| formula | symmetry | case | theory | mean atomic volume [Å³/atom] |
|---|---|---|---|---|
| orthorhombic Al₆PAs₃Sb₂ | Pmm2 | uniaxial [010] strain of -2.4% | DFT (LDA) | 24 |